{"formula": "wurtzite GaN", "sg": "P63mc", "case": "interstitial Rh, charge +1, spin 1, about C3v symmetry, nucleus: Ga with 4 N at 1.92 to 2.02 Å and 1 Rh at 2.60 Å, 2.6 Å from the atom with the most spin, mean of 3 alike", "xc": "PBEsol on HSE06 geometries", "remark": "the isotropic part lacks core polarization", "⁶⁹Ga isotropic hyperfine coupling [MHz]": -6.33, "⁶⁹Ga anisotropic hyperfine parameter b (A∥ = a + 2b) [MHz]": -0.59}
{"formula": "beta-gallium(III) oxide", "case": "(Li_Ga–H_i) defect complex, charge +1, spin 1, on the Ga site with 4 O at a mean 1.84 Å, about Cs symmetry, nucleus: Ga with 4 O at 1.82 to 1.89 Å, 1.89 Å from the atom with the most spin, mean of 2 alike", "xc": "HSE", "remark": "the isotropic part lacks core polarization", "⁶⁹Ga isotropic hyperfine coupling [MHz]": -38.3, "⁶⁹Ga anisotropic hyperfine parameter b (A∥ = a + 2b) [MHz]": 0.61}